- VTiTaO6 (P4_2nm): r2SCAN formation energy -3.07 eV/atom
- Na2TeCl4I2 (I4/m): PBEsol formation energy -1.06 eV/atom
- Hf2ZnN (R-3m): PBEsol formation energy -1.04 eV/atom
- BaSr2Tl3S3Cl3 (Cm): optPBE-vdW formation energy -1.80 eV/atom